Calculated properties

rev-vdW-DF2 gives solid Zr(C11H19O4)2(NMe2)2 (C11H19O4 has SMILES CC(C)(C)OC(=O)C=C([O-])OC(C)(C)C) (molecular solid, P-1, 4 f.u. per primitive cell, assumed isostructural with the titanium analogue) a mean Zr-O bond length of 2.176 Å, a mean Zr-N bond length of 2.081 Å, a shortest intermolecular O-H contact of 2.42 Å, a shortest intermolecular H-H contact of 2.20 Å and a shortest intermolecular C-H contact of 2.81 Å.